When Ge_Ta in Ta2Co in I4/mcm, tetragonal (sublattice concentration 1/16) is calculated with SOGGA (remark: doubtful: it includes the strain energy of another functional's geometry), the substitution energy is 0.27 eV.
When Li_Ti (7-fold site) in Ti5Te4 in I4/m, tetragonal (sublattice concentration 1/15) is calculated with PBEsol, the substitution energy is 0.38 eV.
We ran r2SCAN on As_Ge (4-fold site) in Ca2CuZn4Ge3 in C222, orthorhombic (sublattice concentration 1/9) and found that its substitution energy is -0.23 eV.
We ran r2SCAN on Cu_Fe in FeAl2 in P4/mmm, tetragonal (sublattice concentration 1/8) (remark: doubtful) and found that its substitution energy is 0.50 eV.
We ran PET-MAD-S 1.6 (machine-learned potential) on Ti_Ta (next to 4 As and 2 P) in Ta3Nb3AsP5 in P1, triclinic (sublattice concentration 1/12) and found that its substitution energy is -0.82 eV.
When In_Tc in SrTcO3 in C2/m, monoclinic (sublattice concentration 1/6) is calculated with TM (remark: doubtful: it includes the strain energy of another functional's geometry), the substitution energy is 2.55 eV.
We ran PBEsol on Ti_Si in nickel orthosilicate (Ni2SiO4) in Fd-3m, cubic (sublattice concentration 1/4) and found that its substitution energy is -0.95 eV.
We ran r2SCAN on Bi substituting for Cd (site 1 of 2) in CdHgSSe in Pm (1 in 8) (remark: doubtful) and found that its substitution energy is 2.02 eV.
When V substituting for Mo in MoNi2Si3 in Pmc21 (1 in 4) is calculated with LDA (remark: doubtful: it includes the strain energy of another functional's geometry), the substitution energy is 0.15 eV.
When As substituting for S (next to 1 Nb and 2 Ta) in TaNb2WS8 in Pmm2 (1 in 16) is calculated with rev-vdW-DF2 (remark: doubtful: it includes the strain energy of another functional's geometry), the substitution energy is 2.47 eV.
We ran PBEsol on Cu substituting for Co (next to 8 Co, 2 Ta and 2 Ti) in Ti2TaCo7Pt2 in P2/m (1 in 14) (remark: doubtful: it relaxed to a cell whose proportions differ from the given one's by over 8%) and found that its substitution energy is 0.46 eV.
When La_Zr in Rb2Ag2ZrS2Se2 in C2, monoclinic (sublattice concentration 1/4) is calculated with PET-OMat-S+D3(BJ) (machine-learned potential), the substitution energy is 1.03 eV.
We ran r2SCAN on Ni_Fe (12-fold site) in Fe5GaP in P4/mmm, tetragonal (sublattice concentration 1/20) and found that its substitution energy is -0.07 eV.
We ran PBEsol on Pb substituting for Ti (site 2 of 4) in Ti4CrCN4 in R3m (1 in 16) and found that its substitution energy is 9.44 eV.
When Pb_In (site 1 of 2) in In3AlAs4 in Amm2, orthorhombic (sublattice concentration 1/12) is calculated with HSE06 (remark: doubtful: it includes the strain energy of another functional's geometry), the substitution energy is 1.52 eV.
We ran PBEsol on Hf_Y in Mg3Y3Rh2Zn in P31m, trigonal (sublattice concentration 1/9) and found that its substitution energy is 0.55 eV.
We ran r2SCAN on Hg_Al in LaZn2Al2 in I4/mmm, tetragonal (sublattice concentration 1/10) and found that its substitution energy is 0.43 eV.
We ran HSE06 on Au_Hg in K2HgGeI6 in R3, rhombohedral (sublattice concentration 1/4) (remark: doubtful: it includes the strain energy of another functional's geometry) and found that its substitution energy is 1.61 eV.
When Ru_Ti in 1T-titanium disulfide (sublattice concentration 1/9) is calculated with PET-OMat-S (machine-learned potential) (remark: doubtful: it includes the strain energy of another functional's geometry), the substitution energy is 3.15 eV.
When As_Sb in In4P3Sb in Amm2, orthorhombic (sublattice concentration 1/4) is calculated with SCAN+rVV10 (remark: doubtful: it includes the strain energy of another functional's geometry), the substitution energy is -0.54 eV.
When Au substituting for Co in Co2AlSi2 in P-3m1 (1 in 12) is calculated with MACE-MPA-0 (machine-learned potential), the substitution energy is 1.93 eV.
We ran r2SCAN on Al_B in lithium tetracyanoborate (LiBC4N4) in P-43m, cubic (sublattice concentration 1/4) and found that its substitution energy is -0.04 eV.
When Ta_Ca in Ba2CaRuO6 in Fm-3m, cubic (sublattice concentration 1/4) is calculated with MS-B86bl (remark: not the ground state; doubtful: it includes the strain energy of another functional's geometry), the substitution energy is -3.05 eV.
When Al_Ge in MgPt7Ge2Bi2 in Fmmm, orthorhombic (sublattice concentration 1/4) is calculated with MACE-MPA-0 (machine-learned potential), the substitution energy is -0.30 eV.